Simulation summary

According to DFT (r2SCAN), a Ta-on-Nb substitution in FeNbF6 in Fm-3m, no. 225 (site fraction 1/4) (remark: doubtful: the run may have ended in a false, metastable or unconverged electronic or spin state) has an electronic DOS in a window of about ±0.4 eV centered on the Fermi energy of 0.524 states/eV per atom and a spin polarization near the Fermi level of -99.60 %. At the SCAN+rVV10 level, the (100) surface plane of MgYSn2 in I4/mmm, no. 139 (thickness t = 9.0 Å) (remark: doubtful) shows an electronic DOS in a window of about ±0.2 eV centered on the Fermi energy of 0.684 states/eV per atom. According to DFT (r2SCAN), the (11-20) surface plane of RhPtCu2 in R3m, no. 160 (thickness t = 4.0 Å) has an electronic DOS in a window of about ±0.2 eV centered on the Fermi energy of 1.259 states/eV per atom. According to HSE06+D3(BJ), an As-on-S substitution in SiSSe in P-1, no. 2 (site fraction 1/12) (remark: doubtful: it includes the strain energy of another functional's geometry) has a substitutional energy of 2.30 eV.